First-principles data

| crystal | case | theory | remark | polar metal displacement dM along the metal–oxygen chain [Å] |
|---|---|---|---|---|
| NbOI2-type NbOCl2 monolayer | biaxially strained by -2%, initialized in a polar state and then relaxed | DFT-LDA | the same calculation in r2SCAN+rVV10 missed its lab check; it has no polar well | 0.000 |
| an NbOI2-type monolayer of TiOF2 | relaxed from a polar start | GGA-PBEsol | the same calculation in r2SCAN+rVV10 missed its lab check; the polar form is unstable; another form is lower than the polar one | 0.186 |